Calculated properties

compound & space group & functional & net magnetic moment μ [μ_B/atom] \\
\hline
Li₆ReO₆ & P1̄, #2 & r2SCAN & 0.08 \\